DFT results

## Ga3Al3As3Bi2Sb [Cm]
PET-OMat-S (machine-learned potential) results
formation energy from the elements: -0.17 eV/atom

## Mo4S3Se2Te3 [Pm]
DFT-LDA results
remark: doubtful: it includes the strain energy of another functional's geometry
formation energy from the elements: -0.67 eV/atom

## Bi2Sb2Se3Te3 [C2/m, #12], 2D slab, number of layers: 1
PET-MAD-S 1.6+D3(BJ) (machine-learned potential) results
formation energy from the elements: -0.23 eV/atom

## ScAlN2 [Pmn2_1, #31]
MACE-MPA-0+D3(BJ) (machine-learned potential) results
formation energy from the elements: -1.64 eV/atom